Q: What does r²SCAN molecular dynamics give for the recoil ejection of Cl from the surface of surface obtained by adding 4.4 Cl atoms per nm² to bare Al(110) (topmost Cl, bonded to 1 surface Al atom, initial velocity along the outward normal, 0.90 nm² supercell, T = 0 K) (remark: this method missed its lab check on differences between elements' cohesive energies; from the kinematics of one elastic head-on hit from behind, so not a sputtering threshold)?
A: The min. He ion impact energy for threshold recoil is 13.6 eV, the min. Ne ion impact energy for threshold recoil is 5.36 eV, the min. Ar ion impact energy for threshold recoil is 4.97 eV, the min. Kr ion impact energy for threshold recoil is 5.93 eV, the min. Xe ion impact energy for threshold recoil is 7.40 eV and the min. e-beam energy for threshold recoil is 74.6 keV.